{"compound": "Mg/Nb co-substituted Pca2₁ HfO₂ (Mg on 6.25% of cation sites, Nb on 12.5% of cation sites)", "system": "fully relaxed (zero stress), one Hf₂₆Nb₄Mg₂O₆₄ SQS realization, single ferroelectric domain, Voigt axes 1 ∥ long lattice vector and 3 ∥ P counted from fluorite", "method": "DFT (PBEsol)", "remark": "not checked against measurements", "piezoelectric modulus d33 [pm/V]": -1.8, "piezoelectric modulus d31 [pm/V]": -4.7, "piezoelectric modulus d32 [pm/V]": -2.0, "piezoelectric modulus d15 [pm/V]": -3.3, "piezoelectric modulus d24 [pm/V]": 8.4, "d33,f (clamped film, along c) [pm/V]": -3.73}
{"compound": "B4 ZnO with 8.33% S occupancy of the anion site", "system": "relaxed lattice, Zn₄₈O₄₄S₄ simulation cell, single ferroelectric domain", "method": "DFT-LDA", "remark": "the same calculation in r2SCAN+rVV10 missed its lab check", "piezoelectric modulus d33 [pm/V]": 11.1, "piezoelectric modulus d31 [pm/V]": -5.7, "piezoelectric modulus d15 [pm/V]": -13.4, "d33,f (clamped film, along c) [pm/V]": 5.43}
{"compound": "Mg/Ta co-substituted Pca2₁ HfO₂ (Mg on 3.12% of cation sites, Ta on 6.25% of cation sites)", "system": "fully relaxed (zero stress), one Hf₂₉Ta₂MgO₆₄ SQS realization, single ferroelectric domain, Voigt axes 1 ∥ long lattice vector and 3 ∥ P counted from fluorite", "method": "r2SCAN+rVV10", "remark": "not checked against measurements", "piezoelectric modulus d33 [pm/V]": -2.1, "piezoelectric modulus d31 [pm/V]": -3.1, "piezoelectric modulus d32 [pm/V]": -1.8, "piezoelectric modulus d15 [pm/V]": -2.7, "piezoelectric modulus d24 [pm/V]": 6.6, "d33,f (clamped film, along c) [pm/V]": -3.51}
{"compound": "wurtzite ZnO containing 33.3 at.% manganese relative to total cations", "system": "single-domain, fully relaxed Zn₃₂Mn₁₆O₄₈ supercell, one special quasi-random structure", "method": "hybrid DFT (HSE06)", "remark": "the same calculation in r2SCAN+rVV10 missed its lab check; an electronic state is unsure", "piezoelectric modulus d33 [pm/V]": 13.1, "piezoelectric modulus d31 [pm/V]": -6.3, "piezoelectric modulus d15 [pm/V]": -11.4, "d33,f (clamped film, along c) [pm/V]": 6.30}
{"compound": "polar orthorhombic Pca21 phase of HfO₂ with sulfur on 1.56% of the anion sites", "system": "zero stress, Hf₃₂O₆₃S supercell, single domain, axis 1 ∥ long axis, axis 3 ∥ P (fluorite reference)", "method": "DFT (PBEsol)", "remark": "not checked against measurements", "piezoelectric modulus d33 [pm/V]": -2.4, "piezoelectric modulus d31 [pm/V]": -2.4, "piezoelectric modulus d32 [pm/V]": -1.9, "piezoelectric modulus d15 [pm/V]": -2.5, "piezoelectric modulus d24 [pm/V]": 8.0, "d33,f (clamped film, along c) [pm/V]": -3.81}
{"compound": "Al-doped ferroelectric ZrO₂ (Pca21, 6.25% cation substitution, 1.56% of O sites vacant for charge compensation) with dopants filling adjacent (001) cation planes one after another", "system": "zero stress, Zr₃₀Al₂O₆₃ supercell, single domain, axis 1 ∥ long axis, axis 3 ∥ P (fluorite reference)", "method": "r2SCAN+rVV10", "remark": "not checked against measurements", "piezoelectric modulus d33 [pm/V]": -2.3, "piezoelectric modulus d31 [pm/V]": -4.2, "piezoelectric modulus d32 [pm/V]": -2.4, "piezoelectric modulus d15 [pm/V]": -4.4, "piezoelectric modulus d24 [pm/V]": 8.8, "d33,f (clamped film, along c) [pm/V]": -4.16}
{"compound": "B4 Zn₀.₆₇Mg₀.₃₃O with 8.33% S occupancy of the anion site", "system": "single-domain, fully relaxed Zn₃₂Mg₁₆O₄₄S₄ supercell, one special quasi-random structure", "method": "r2SCAN+rVV10", "remark": "this method missed its lab check", "piezoelectric modulus d33 [pm/V]": 13.9, "piezoelectric modulus d31 [pm/V]": -6.5, "piezoelectric modulus d15 [pm/V]": -11.3, "d33,f (clamped film, along c) [pm/V]": 7.13}
{"compound": "Sc/Mo co-substituted Pca2₁ HfO₂ (Sc on 6.25% of cation sites, Mo on 3.12% of cation sites)", "system": "fully relaxed (zero stress), one Hf₂₉Sc₂MoO₆₄ SQS realization, single ferroelectric domain, Voigt axes 1 ∥ long lattice vector and 3 ∥ P counted from fluorite", "method": "DFT (PBEsol)", "remark": "not checked against measurements", "piezoelectric modulus d33 [pm/V]": -2.0, "piezoelectric modulus d31 [pm/V]": -4.1, "piezoelectric modulus d32 [pm/V]": -2.0, "piezoelectric modulus d15 [pm/V]": -3.4, "piezoelectric modulus d24 [pm/V]": 8.0, "d33,f (clamped film, along c) [pm/V]": -3.82}
{"compound": "Si/Sn co-substituted Pca2₁ HfO₂ (Si on 6.25% of cation sites, Sn on 6.25% of cation sites)", "system": "fully relaxed (zero stress), one Hf₂₈Si₂Sn₂O₆₄ SQS realization, single ferroelectric domain, Voigt axes 1 ∥ long lattice vector and 3 ∥ P counted from fluorite", "method": "DFT (r2SCAN)", "remark": "not checked against measurements; the polar phase is strongly distorted; uncertain, as one strain is very soft", "piezoelectric modulus d33 [pm/V]": -9.0, "piezoelectric modulus d31 [pm/V]": -21.1, "piezoelectric modulus d32 [pm/V]": 4.6, "piezoelectric modulus d15 [pm/V]": -29.1, "piezoelectric modulus d24 [pm/V]": 6.9}
{"compound": "polar orthorhombic (Pca21) Hf0.5Zr0.5O2 with Gd on 6.25% of the cation sites, Si on 3.12% of the cation sites and compensating vacancies on 1.56% of the O sites", "system": "stress-free, one quasi-random Zr15Hf14Gd2SiO63 cell, single domain, axis 1 the long one and 3 along the polarization as counted from fluorite", "method": "r2SCAN+rVV10", "remark": "not checked against measurements", "piezoelectric modulus d33 [pm/V]": -0.8, "piezoelectric modulus d31 [pm/V]": -0.8, "piezoelectric modulus d32 [pm/V]": -2.2, "piezoelectric modulus d15 [pm/V]": 2.3, "piezoelectric modulus d24 [pm/V]": 12.6, "d33,f (clamped film, along c) [pm/V]": -1.81}
{"compound": "La/V co-substituted Pca2₁ HfO₂ (La on 3.12% of cation sites, V on 3.12% of cation sites)", "system": "fully relaxed (zero stress), one Hf₃₀LaVO₆₄ SQS realization, single ferroelectric domain, Voigt axes 1 ∥ long lattice vector and 3 ∥ P counted from fluorite", "method": "r2SCAN+rVV10", "remark": "not checked against measurements", "piezoelectric modulus d33 [pm/V]": -2.5, "piezoelectric modulus d31 [pm/V]": -7.0, "piezoelectric modulus d32 [pm/V]": -1.8, "piezoelectric modulus d15 [pm/V]": -5.2, "piezoelectric modulus d24 [pm/V]": 7.3, "d33,f (clamped film, along c) [pm/V]": -4.71}
{"compound": "wurtzite GaN with Li on 8.33% of the cation sites and Zr on 16.7% of the cation sites", "system": "stress-free, one quasi-random Ga36Zr8Li4N48 cell, single domain", "method": "r2SCAN+rVV10", "remark": "this method missed its lab check", "piezoelectric modulus d33 [pm/V]": 10.3, "piezoelectric modulus d31 [pm/V]": -3.7, "piezoelectric modulus d15 [pm/V]": -4.2, "d33,f (clamped film, along c) [pm/V]": 7.14}
{"compound": "polar orthorhombic (Pca21) ZrO2 with V on 3.12% of the cation sites and N on 1.56% of the anion sites", "system": "stress-free, one quasi-random Zr31VO63N cell, single domain, axis 1 the long one and 3 along the polarization as counted from fluorite", "method": "r2SCAN+rVV10", "remark": "not checked against measurements; functionals disagree widely", "piezoelectric modulus d33 [pm/V]": -2.5, "d33,f (clamped film, along c) [pm/V]": -4.71}